{"compound": "TaSi2", "space_group": "I4/mmm", "method": "optB88-vdW", "density of states within about 0.2 eV of the Fermi level [states/eV per atom]": 0.291, "mean Fermi velocity [10⁵ m/s]": 7.490}
{"compound": "Ag2PbGeO4", "space_group": "P-3m1", "system": "at p = 2 GPa", "method": "PBE+D3(BJ)", "density of states within about 0.2 eV of the Fermi level [states/eV per atom]": 0.360}
{"compound": "W6PtAl", "space_group": "Pm-3", "method": "vdW-DF2", "density of states within about 0.2 eV of the Fermi level [states/eV per atom]": 0.453}
{"compound": "Sn3Si2C3", "space_group": "P3m1", "system": "in the unit cell of Ge3Si2C3", "method": "PBE", "density of states within about 0.2 eV of the Fermi level [states/eV per atom]": 0.241}
{"compound": "ordered Hf0.5Ti0.5C", "space_group": "P-6m2", "method": "PBEsol+SOC", "density of states within about 0.2 eV of the Fermi level [states/eV per atom]": 0.128}
{"compound": "CoNi2Cu", "space_group": "P4mm", "method": "LDA", "density of states within about 0.2 eV of the Fermi level [states/eV per atom]": 1.139, "mean Fermi velocity [10⁵ m/s]": 2.496, "spin polarisation near the Fermi level [%]": -61.67, "largest spin moment on one atom [μB]": 1.644}
{"compound": "γ-TiH", "space_group": "P42/mmc", "system": "at p = 7.5 GPa", "method": "LDA", "density of states within about 0.2 eV of the Fermi level [states/eV per atom]": 0.568, "mean Fermi velocity [10⁵ m/s]": 2.661}
{"compound": "RuCuNi", "space_group": "I4mm", "method": "LDA", "density of states within about 0.2 eV of the Fermi level [states/eV per atom]": 1.212, "mean Fermi velocity [10⁵ m/s]": 2.872}